First-principles data

Sr2MgAg7 (P-4m2); r²SCAN; free-carrier plasma frequency: 5.01 eV; root mean square (RMS) electron velocity on the Fermi surface: 6.96 ×10⁵ m/s; interconnect figure of merit ρλ: 15.4 ×10⁻¹⁶ Ω m²; min. plasma freq.: 4.76 eV; maximum plasma frequency: 5.48 eV; ρλ product along the best axis: 13.4 ×10⁻¹⁶ Ω m²